Computed values

Within r2SCAN+rVV10, a cubic HfIr3 (111)/trigonal BaSb2O6 (11-20) junction (remark: this method failed a lab check: work of separation) is found to have a work of separation of 2.62 J/m².
a cubic Co2MnSi (111)/cubic Co (111) junction was studied in r2SCAN+rVV10, where its work of separation equals 4.52 J/m², its shortest distance across equals 2.20 Å and its contact potential equals -1.58 eV.
Within r2SCAN+rVV10, P63/mmc Ti3SiC2(0001) on Fm-3m Cu(100), fit 3 is found to have a work of separation of 4.29 J/m², a shortest distance across of 2.54 Å and a contact potential of 0.281 eV.
a monoclinic TaAs2 (20-1)/monoclinic Ta2Se3 (10-1) junction was studied in r2SCAN+rVV10, where its work of separation equals 0.607 J/m², its shortest distance across equals 2.81 Å and its contact potential equals 0.651 eV.
a hexagonal Mg (0001)/cubic Ba3SnO (110) junction was studied in r2SCAN+rVV10, where its work of separation equals 0.630 J/m², its shortest distance across equals 3.13 Å and its contact potential equals 2.10 eV.
a cubic ZnS (110)/rhombohedral AgScO2 (01-12) junction was studied in r2SCAN+rVV10, where its work of separation equals 0.606 J/m², its shortest distance across equals 2.04 Å and its interface dipole equals 0.894 eV.
Within r2SCAN+rVV10, a cubic ZrN (100)/cubic Rh (111) junction is found to have a work of separation of 3.57 J/m², a shortest distance across of 2.62 Å and a contact potential of -3.05 eV.
I-42m Cu2CdGeTe4(001) on Fd-3m Ge(100) was studied in r2SCAN+rVV10, where its work of separation equals 0.881 J/m², its shortest distance across equals 2.36 Å and its interface dipole equals 0.119 eV.
Within r2SCAN+rVV10, a tetragonal Ba3In2O6 (001)/orthorhombic SrZrO3 (010) junction is found to have a work of separation of 2.63 J/m², a shortest distance across of 2.11 Å and an interface dipole of -1.20 eV.
a SiC (100) [F-43m]/TiO2 (100) [P4_2/mnm] junction, coincidence cell 2 was studied in r2SCAN+rVV10, where its work of separation equals 2.58 J/m², its shortest distance across equals 1.29 Å and its interface dipole equals 0.469 eV.
Within r2SCAN+rVV10, a cubic CdS (100)/tetragonal BiOF (001) junction is found to have a work of separation of 0.447 J/m², a shortest distance across of 2.38 Å and an interface dipole of 0.481 eV.
Within r2SCAN+rVV10, Pm-3m TiTc(110) on F-43m InAs(110) (remark: this method failed a lab check: work of separation) is found to have a work of separation of 2.57 J/m².
Within r2SCAN+rVV10, a hexagonal InGaO3 (11-20)/rhombohedral CuAlO2 (01-12) junction is found to have a work of separation of 1.12 J/m², a shortest distance across of 1.93 Å and an interface dipole of -0.858 eV.
Within r2SCAN+rVV10, a tetragonal WB (001)/cubic Cu (100) junction, coincidence cell 4 is found to have a work of separation of 3.89 J/m², a shortest distance across of 1.98 Å and a contact potential of 0.0943 eV.
Within r2SCAN+rVV10, Fm-3m ScAs(100) on I4/mmm Ca4P2O(001) (remark: this method failed a lab check: work of separation) is found to have a work of separation of 0.715 J/m².
an orthorhombic CoGe2 (111)/cubic Ir (100) junction, coincidence cell 2 was studied in r2SCAN+rVV10, where its work of separation equals 4.60 J/m², its shortest distance across equals 2.40 Å and its contact potential equals -1.08 eV.